{"compound": "FeCoNiB3", "space_group": "Cm", "system": "Li substituting for Ni (site 2 of 2), 1 in 6", "method": "DFT-r2SCAN", "energy of substitution [eV]": 0.64}
{"compound": "CaZnIn", "space_group": "Pnma", "system": "Ga on the In site, on 1 of 8 sublattice sites", "method": "DFT-HSE06", "remark": "doubtful: it includes the strain energy of another functional's geometry", "energy of substitution [eV]": 0.03}